trigonal BiMgIO₆ (#149); HSE06 hybrid DFT; calculated E_g^dir: 3.08 eV; calculated electronic band gap E_g with SOC included: 2.47 eV; calculated smallest direct gap including spin–orbit coupling (SOC): 2.49 eV
orthorhombic KLiPuSe₃ (#63); HSE06 hybrid DFT; calculated E_g^dir: 1.30 eV
trigonal Cs₃BaMn₂F₉ (#164); HSE06 hybrid DFT; calculated E_g^dir: 5.56 eV
monoclinic CsTbGeS₄ (#4); HSE06 hybrid DFT (remark: 4f levels left out); calculated E_g^dir: 3.61 eV
orthorhombic CsNaMnS₃ (#63); HSE06 hybrid DFT; calculated E_g^dir: 0.15 eV
Y3ScC2Se2 (P3m1); HSE06 hybrid DFT; calculated E_g^dir: 1.07 eV; calculated electronic band gap E_g with SOC included: 0.33 eV; calculated smallest direct gap including spin–orbit coupling (SOC): 1.07 eV
triclinic C₁₂H₁₂F₄O₈Zn (#2); HSE06 hybrid DFT; calculated E_g^dir: 4.35 eV; calculated electronic band gap E_g with SOC included: 4.33 eV
C17H18ClNO (P-1); HSE06 hybrid DFT; calculated E_g^dir: 4.21 eV; calculated electronic band gap E_g with SOC included: 4.17 eV